Calculated properties

1. TlCs4F5 (space group I4): DFT (r2SCAN) lowest optical phonon at the zone centre (negative if imaginary) 31.45 cm⁻¹, mean electronic relative permittivity 2.515, long-wavelength refractive index (mean over directions) 1.586, birefringence (extraordinary less ordinary index) 0.002
2. Na2AsPS4 (space group P1): DFT-PBEsol lowest optical phonon at the zone centre (negative if imaginary) 57.00 cm⁻¹, mean electronic relative permittivity 5.752, long-wavelength refractive index (mean over directions) 2.398